First-principles data

## tetragonal LaYGa2O6 (P4/mmm, No. 123)
PBEsol results
remark: without LO-TO splitting
highest zone-center phonon: 765 cm⁻¹

## cubic V3Al2N (P4_132, No. 213)
revPBE results
theoretical band gap: 0.00 eV

## triclinic InFeMo2O8 (P1, No. 1)
PBE+U results
volume: 12.0 Å³ per atom

## MgHf2Zr (Pmm2)
SevenNet-0 (machine-learned potential) results
volume: 22.4 Å³ per atom

## ScInN2 (R-3m), -2.4% biaxial strain in the (0001) plane, other dimensions held
PBEsol results
mean distance to the nearest neighbour: 2.224 Å
shortest distance from In to its first shell of neighbours: 2.282 Å
longest distance from In to its first shell of neighbours: 2.282 Å

## tetragonal InSi2TaO8 (I-4m2, No. 119)
SevenNet-0 (machine-learned potential) results
shear modulus (Hill average): 81.91 GPa
Young's modulus (Hill average): 218.0 GPa
elastic constant C11: 374.6 GPa
elastic constant C12: 88.55 GPa
elastic constant C13: 151.8 GPa
elastic constant C33: 417.1 GPa

## tetragonal Co4NiGe10 (I4/mmm, No. 139)
PBEsol results
density of states within about 0.4 eV of the Fermi level: 0.396 states/eV per atom

## tetragonal Zr3TiN4 (I4/mmm, No. 139)
r2SCAN results
density: 6.797 g/cm³
mean distance to the nearest neighbour: 2.245 Å
lattice constant a: 4.520 Å
lattice constant c: 18.06 Å

## Ni4GeSi (R-3m)
optB86b-vdW results
formation energy: -0.28 eV per atom

## rock-salt CsF, at 3 GPa
r2SCAN results
lattice constant a: 5.835 Å
density: 5.078 g/cm³
mean distance to the nearest neighbour: 2.918 Å
shortest distance from Cs to its first shell of neighbours: 2.918 Å
longest distance from Cs to its first shell of neighbours: 2.918 Å
change in volume: -8.666 %
measured: CsF (Fm-3m) at ambient pressure: density 4.64 g/cm³ (single crystal); CsF (rock-salt, Fm-3m) at ambient pressure: a = 6 Å

## stannite-type Cu2ZnSnSe4, +0.5% biaxial strain in the (100) plane
HSEsol results
theoretical band gap: 0.38 eV
measured: unstrained Cu2ZnSnSe4 (tetragonal, I-4): band gap 1.0 eV

## orthorhombic GeS (Pnma)
GW (G₀W₀@PBE) results
theoretical band gap: 1.40 eV
measured: band gap 1.65 eV (orthorhombic, direct)

## orthorhombic CuInSSe (Pmm2, No. 25)
PET-MAD-S 1.6 (machine-learned potential) results
volume: 22.8 Å³ per atom

## trigonal PbSi5C6 (P3m1, No. 156)
PET-MAD-S 1.6 (machine-learned potential) results
remark: without LO-TO splitting
highest zone-center phonon: 900 cm⁻¹

## diamond cubic Si (Fd-3m)
HSE06 results
theoretical band gap: 1.31 eV
measured: band gap 1.1 eV (bulk)

## trigonal SnZnO2 (P3m1, No. 156)
PBEsol results
lowest optical phonon at the zone centre (negative if imaginary): 50.65 cm⁻¹

## NaFeS2 (P41212)
HSEsol results
theoretical smallest direct gap: 2.126 eV
largest spin moment on one atom: 3.565 μB

## monoclinic TaNbN2 (Pm, No. 6), +2% biaxial strain in the (001) plane, other dimensions held
PBE results
theoretical band gap: 0.00 eV

## trigonal WGeSi2O8 (P3m1, No. 156)
PBEsol results
electron effective mass: 1.71 electron masses

## rhombohedral LaAlO3
GW (G₀W₀@PBEsol) results
theoretical smallest direct gap: 6.027 eV
measured: band gap 5.6 eV (perovskite)

## Zr6BSn2 (P-62m)
PBE results
remark: doubtful
density of states within about 0.2 eV of the Fermi level: 0.663 states/eV per atom

## In3Bi (Fm-3m)
PBE+D3(BJ) results
formation energy: 0.02 eV per atom

## monoclinic LaTiFe4Si4 (C2/m, No. 12), -1.5% uniaxial strain along [010]
BLYP results
remark: doubtful
magnetic moment: 0.07 μB per atom

## orthorhombic ZrTiO4 (Cmmm, No. 65)
LDA results
remark: doubtful
electron effective mass: 0.87 electron masses